Task: estimate the PBEsol+DMFT result for CrSe2 (space group Pa-3).
Answer: largest long-lived d-shell local moment in the paramagnetic state 3.180 μB and largest instantaneous d-electron local moment 3.449 μB

Task: estimate the PBEsol+DMFT result for hexagonal TiZrCGe (space group P$\bar{6}$m2, #187).
Answer: largest long-lived d-shell local moment in the paramagnetic state 0.055 μB, largest instantaneous d-electron local moment 1.547 μB and quasiparticle mass renormalization 1.049

Task: estimate the PBEsol+DMFT result for triclinic CuGeF$_{6}$ (space group P$\bar{1}$, #2) (-1.5% biaxial strain in the (001) plane, other dimensions held).
Answer: largest long-lived d-shell local moment in the paramagnetic state 0.971 μB and largest instantaneous d-electron local moment 0.987 μB

Task: estimate the PBEsol+DMFT result for Ti3FeRh2 (space group P4/mmm).
Answer: largest long-lived d-shell local moment in the paramagnetic state 0.253 μB, largest instantaneous d-electron local moment 1.710 μB and quasiparticle mass renormalization 1.229